SrSi2 (strontium disilicide) (space group I41/amd, No. 141), (1 1 0) slab, 7.7 Å thick layer by DFT (LDA) → density of states within about 0.2 eV of the Fermi level 0.462 states/eV per atom
HgZnSeTe (space group P3m1), (11-20) surface, 4.3 Å film by DFT (LDA) → electron affinity 3.3 eV